Simulation summary

DFT (r2SCAN) predicts that ScCa₂BiO₆ [R3] (under +2.25% shear between [0001] and [112̄0]) has a calculated smallest direct gap of 2.861 eV. DFT (r2SCAN) gives ordered Cd₀.₂Hg₀.₂Zn₀.₆S₀.₆Te₀.₄ [Cm] an electron effective mass m* of 0.12 mₑ. SCAN+rVV10 predicts that Ir3SnPb2 [R32] has a formation energy of 0.1 eV per atom. r2SCAN+D3(BJ) predicts that BI₃ (boron iodide) [P6₃/m] (under an applied pressure of 2 GPa) has a lowest zone-center optical phonon frequency (negative if imaginary) of 39.41 cm⁻¹. DFT (PBEsol) gives MgTiAuPt [F4̄3m] a VRH Poisson's ratio of 0.371, a polycrystalline longitudinal sound velocity of 4.168 km s⁻¹, a vt (polycrystal) of 1.886 km s⁻¹ and a θD^el of 250.8 K. hybrid DFT (HSE06) gives AgIn₂Sn [P4mm] an elastic stiffness c33 of 59.28 GPa, an elastic stiffness c44 of 13.12 GPa, a VRH Poisson's ratio of 0.416, a polycrystalline longitudinal sound velocity of 2.733 km s⁻¹, a vt (polycrystal) of 1.036 km s⁻¹ and a θD^el of 121.0 K. DFT (PBEsol) predicts that Ti2Rh4SiGe [Cmmm] (remark: doubtful: it relaxed to a cell whose proportions differ from the given one's by over 8%) has a polycrystalline longitudinal sound velocity of 6.000 km s⁻¹, a vt (polycrystal) of 2.836 km s⁻¹ and a θD^el of 397.7 K. DFT (r2SCAN) gives SrZnSbH [P3m1] a directional harmonic mean hole mass ⟨1/mh*⟩⁻¹ of 0.195 mₑ. r2SCAN+D3(BJ)-ATM gives Cs2SnBrI3 [Immm] (remark: doubtful) a static k value of 21. DFT (r2SCAN) predicts that ordered MoIn₀.₅Ga₀.₅O₃ [Pm] has a magnetization M of 0.4 Bohr magnetons per atom. rMS-RPBEl gives Ti2NbZn [Fm-3m] a calculated band gap of 0.0 eV. mBEEF predicts that ordered Ba₀.₅Sr₀.₅SnN₂ [I4̄] has an electron effective mass m* of 0.31 mₑ. hybrid DFT (HSE06) predicts that B₅PAsSb₃ [R3m] ((101̄0) in-plane biaxial strain of -0.75%) has a unit-cell parameter c of 43.12 Å, a density of 5.614 g/cm^3, a mean nearest-neighbour (NN) spacing of 2.096 Å, a shortest B–neighbor distance in the first coordination shell of 1.928 Å, a longest center-to-vertex distance in the B coordination polyhedron of 2.263 Å and a strain along the (101̄0) plane normal of 0.262 %. PET-OMAD-S (machine-learned potential) predicts that K5AuO2Te [P4/mmm] (remark: without LO-TO splitting) has a highest-frequency Γ mode without LO–TO splitting of 591 cm⁻¹. vdW-DF-cx gives Zr₂InAlC [P4/mmm] (remark: doubtful: it includes the strain energy of another functional's geometry) a formation energy of -0.4 eV per atom. DFT (r2SCAN) predicts that InGaZnO₄ (IGZO) [R3m] (+2% biaxial strain parallel to (0001), zero out-of-plane strain) has a mean nearest-neighbour (NN) spacing of 2.010 Å, a shortest O–neighbor distance in the first coordination shell of 1.955 Å and a longest center-to-vertex distance in the O coordination polyhedron of 2.227 Å.